{"compound": "diamond-cubic Ge", "space_group": "Fd-3m", "system": "Ru on Ge's site, at the measured lattice, charge -1, spin 1/2, about C3v symmetry, nucleus: Ge with 4 Ge at 2.44 to 2.45 Å, 8.08 Å from the atom with the most spin, mean of 3 alike", "method": "HSE06", "remark": "sensitive to the k-mesh; the isotropic part lacks core polarization", "isotropic ⁷³Ge hyperfine constant [MHz]": -9.69, "⁷³Ge dipolar hyperfine constant T (A∥ = a_iso + 2T) [MHz]": -0.24}